Simulation summary

With PBE+D3(BJ), we obtain for a 2D sheet of Zn2PBr in #156 (1 layer) a cleavage energy of 0.31 J/m². With PET-OMat-S+D3(BJ) (machine-learned potential), we obtain for a 2D sheet of AlAgCl4 in #12 (3 layers) a cleavage energy of 0.23 J/m². With PBE+D3(BJ), we obtain for a 2D sheet of ZrSeTe in #156 (1 layer) a cleavage energy of 0.49 J/m². Calculations on a 2D sheet of YCl in #166 (1 layer) with r2SCAN+D3(BJ) yield a cleavage energy of 0.22 J/m². With PBE+D3(BJ), we obtain for a 2D sheet of ScCl3 in #148 (2 layers) a cleavage energy of 0.19 J/m². Calculations on a sheet of InGaSe2 in R3m (1 layer) with PET-MAD-S 1.6 (machine-learned potential) (remark: doubtful: it includes the strain energy of another functional's geometry) yield a cleavage energy of 0.07 J/m². With PET-OMat-S+D3(BJ) (machine-learned potential), we obtain for a sheet of MnBi2Te4 in R-3m (2 layers) a cleavage energy of 0.41 J/m². With rVV10, we obtain for a 2D sheet of CoSBr in #59 (2 layers) a cleavage energy of 0.39 J/m². Calculations on a 2D sheet of MoHfS4 in #6 (2 layers) with PBE+D3(BJ) yield a cleavage energy of 0.53 J/m². Calculations on a 2D sheet of GaInSSe in #160 (3 layers) with PBE+D3(BJ) yield a cleavage energy of 0.33 J/m². Calculations on a sheet of InGaSeTe in R3m (2 layers) with DFT-LDA yield a cleavage energy of 0.18 J/m². Calculations on a 2D sheet of W5S6Se4 in #8 (2 layers) with PET-OMAD-S+D3(BJ) (machine-learned potential) yield a cleavage energy of 0.91 J/m².